Calculated properties

Mg2Mn(CN2)3 [P-3m1] (temperature: 300, mass of: Mg, mass: 54.9) was studied in Boltzmann equation in r²SCAN, with Mg's mass set to 54.9 (remark: without scattering by spins), where its b-axis lattice thermal conductivity at room temperature (BTE, r2SCAN) with the atomic mass of one element changed equals 10.98 W/mK and its r²SCAN Boltzmann transport lattice thermal conductivity κ_lat along c at room temperature with an artificial mass for one element equals 9.84 W/mK.
the chromium rhodium oxide CrRh3O6 [R3] (temperature: 300, mass of: Cr, mass: 69.7) was studied in Boltzmann equation in r²SCAN, with Cr's mass set to 69.7 (remark: without scattering by spins), where its b-axis lattice thermal conductivity at room temperature (BTE, r2SCAN) with the atomic mass of one element changed equals 54.95 W/mK and its r²SCAN Boltzmann transport lattice thermal conductivity κ_lat along c at room temperature with an artificial mass for one element equals 58.84 W/mK.
Within Boltzmann equation in r²SCAN, with V's mass set to 58.7, the magnesium vanadium oxide Mg2VO3 [P-3m1] (temperature: 300, mass of: V, mass: 58.7) (remark: without scattering by spins) is found to have a b-axis lattice thermal conductivity at room temperature (BTE, r2SCAN) with the atomic mass of one element changed of 27.55 W/mK and a r²SCAN Boltzmann transport lattice thermal conductivity κ_lat along c at room temperature with an artificial mass for one element of 22.37 W/mK.
Within Boltzmann equation in r²SCAN, with Pd's mass set to 54.9, the palladium fluoride PdF2 [Pa-3] (temperature: 300, mass of: Pd, mass: 54.9) (remark: without scattering by spins) is found to have a b-axis lattice thermal conductivity at room temperature (BTE, r2SCAN) with the atomic mass of one element changed of 10.61 W/mK and a r²SCAN Boltzmann transport lattice thermal conductivity κ_lat along c at room temperature with an artificial mass for one element of 10.61 W/mK.
BaBe8As2P4 [Immm] (temperature: 300, mass of: Ba, mass: 87.6) was studied in Boltzmann equation in r²SCAN+rVV10, with Ba's mass set to 87.6 (remark: without scattering by electrons), where its b-axis lattice thermal conductivity at room temperature (BTE, r2SCAN) with the atomic mass of one element changed equals 13.76 W/mK and its r²SCAN Boltzmann transport lattice thermal conductivity κ_lat along c at room temperature with an artificial mass for one element equals 3.59 W/mK.
Within Boltzmann equation in r²SCAN, with Cr's mass set to 27, spinel MgCr2O4 (temperature: 300, mass of: Cr, mass: 27.0) (remark: without scattering by spins) is found to have a b-axis lattice thermal conductivity at room temperature (BTE, r2SCAN) with the atomic mass of one element changed of 62.70 W/mK and a r²SCAN Boltzmann transport lattice thermal conductivity κ_lat along c at room temperature with an artificial mass for one element of 62.70 W/mK.
the radium aluminum nitride Ra3AlN3 [P6_3/m] (temperature: 300, mass of: Al, mass: 69.7) was studied in Boltzmann equation in r²SCAN, with Al's mass set to 69.7 (remark: without scattering by electrons), where its b-axis lattice thermal conductivity at room temperature (BTE, r2SCAN) with the atomic mass of one element changed equals 1.52 W/mK and its r²SCAN Boltzmann transport lattice thermal conductivity κ_lat along c at room temperature with an artificial mass for one element equals 3.37 W/mK.
the lutetium beryllium chromium oxide LuBeCrO4 [Pnma] (temperature: 300, mass of: Lu, mass: 52.0) was studied in Boltzmann equation in r²SCAN, with Lu's mass set to 52 (remark: without scattering by spins), where its b-axis lattice thermal conductivity at room temperature (BTE, r2SCAN) with the atomic mass of one element changed equals 16.30 W/mK and its r²SCAN Boltzmann transport lattice thermal conductivity κ_lat along c at room temperature with an artificial mass for one element equals 25.89 W/mK.
Within Boltzmann equation in r²SCAN, with P's mass set to 14, MnGeP2 [I-42d] (temperature: 300, mass of: P, mass: 14.0) (remark: without scattering by spins) is found to have a b-axis lattice thermal conductivity at room temperature (BTE, r2SCAN) with the atomic mass of one element changed of 18.04 W/mK and a r²SCAN Boltzmann transport lattice thermal conductivity κ_lat along c at room temperature with an artificial mass for one element of 19.57 W/mK.
Within Boltzmann equation in r²SCAN, with In's mass set to 52, the indium chromium sulfide InCrS3 [R-3] (temperature: 300, mass of: In, mass: 52.0) (remark: without scattering by spins) is found to have a b-axis lattice thermal conductivity at room temperature (BTE, r2SCAN) with the atomic mass of one element changed of 6.35 W/mK and a r²SCAN Boltzmann transport lattice thermal conductivity κ_lat along c at room temperature with an artificial mass for one element of 6.26 W/mK.
the calcium copper platinum oxide CaCuPt2O6 [Cmmm] (temperature: 300, mass of: Cu, mass: 195.0) was studied in Boltzmann equation in r²SCAN, with Cu's mass set to 195 (remark: without scattering by spins), where its b-axis lattice thermal conductivity at room temperature (BTE, r2SCAN) with the atomic mass of one element changed equals 22.77 W/mK and its r²SCAN Boltzmann transport lattice thermal conductivity κ_lat along c at room temperature with an artificial mass for one element equals 44.31 W/mK.